Calculated properties

formula, symmetry, case, method, remark, defect formation energy [eV]
In3NiSc4, "P4/mmm, #123", "neutral V_{Sc} (13-fold site), 32-atom cell, chemical potentials of the pure elements", r²SCAN, doubtful, 2.1
Al4NP2As, "Pmm2, #25", "neutral V_{P} (site 1 of 2), 32-atom cell, chemical potentials of the pure elements", HSE06, doubtful: it includes the strain energy of another functional's geometry, 4.0
TiPt4Se10, P-3m1, "neutral Se-on-Pt antisite (site 2 of 2), 45-atom cell, from the pure elements", rVV10, -, 1.6
Sn8Ni7, "P2/m, #10", "neutral V_{Sn} (next to 5 Ni and 1 Sn), nickel-rich, 30 atoms/cell", LDA, doubtful: it includes the strain energy of another functional's geometry, 2.0